According to GGA-PBEsol, barium divanadate in C2/m (remark: doubtful) has a m_e* of 2.29 mₑ.

At the r²SCAN level, PdSeI2 in P-1 (remark: doubtful: the gap is so narrow that the bands may be inverted) shows a m_e* of 0.27 mₑ.

According to r2SCAN+rVV10+SOC, CsCuSe in Cmcm has a m_e* of 0.39 mₑ.

At the r2SCAN+rVV10 level, a sheet of MgGeF4 in P1 (2 layers thick) shows a m_e* of 1.48 mₑ.

At the r²SCAN level, KFeCl4 in P21/c (remark: doubtful) shows a m_e* of 7.40 mₑ.

According to rVV10, a sheet of HgVO3 in P-1 (2 layers thick) (remark: doubtful) has a m_e* of 1.68 mₑ.

At the optB88-vdW level, a sheet of Ge2STe in Pmc21 (4 layers) (remark: doubtful) shows a m_e* of 0.19 mₑ.

According to r²SCAN, ordered WSe0.5Te1.5 in P2/m has a m_e* of 0.49 mₑ.

At the GGA-PBEsol level, BaSI in C2/m (remark: doubtful) shows a m_e* of 0.71 mₑ.

According to r²SCAN, Fr4K2ICl5 in P-3m1 has a m_e* of 0.43 mₑ.

According to r²SCAN, Sc3Cu3SeS5 in P31m has a m_e* of 0.81 mₑ.

According to optPBE-vdW, ordered InSe0.5S0.5 in P2/m (remark: doubtful) has a m_e* of 0.29 mₑ.

According to GGA-PBEsol, Li6Ba4TaNbN8 in C2 (remark: doubtful) has a m_e* of 1.01 mₑ.

According to HISS, In3Ga5Se4S4 in Pm has a m_e* of 0.26 mₑ.

As measured, Cd2SnO4 (phase not stated) has an electron mass of 0.39 m_e (film, 7e+20 carriers per cm³, 298 K, degenerate n-type, sputtered, from imaginary permittivity, optical Drude analysis). According to r2SCAN+rVV10, dicadmium stannate in C2/m has a m_e* of 0.19 mₑ.

At the r²SCAN level, ZnCd3Ga2N2O4 in P1 shows a m_e* of 0.12 mₑ.

At the optB88-vdW level, Al3B5N5P3 in Cm shows a m_e* of 0.96 mₑ.

At the r²SCAN level, a sheet of ordered HfS0.5Se1.5 in P2/m (1L) shows a m_e* of 0.36 mₑ.

At the MS0 level, Ca2MgS3 in P-3m1 shows a m_e* of 0.46 mₑ.

At the HISS level, Rb4KF5 in I4/m shows a m_e* of 0.50 mₑ.

According to r2SCAN+D3(BJ), In3GaTeSe3 in Cm has a m_e* of 0.08 mₑ.

At the OFR2 level, TaNbCl6Br2 in C2 shows a m_e* of 2.85 mₑ.

According to r2SCAN-L, BaGa4O7 in P63/m has a m_e* of 0.31 mₑ.

At the SCAN level, BaPbHf2O6 in Fm-3m shows a m_e* of 0.38 mₑ.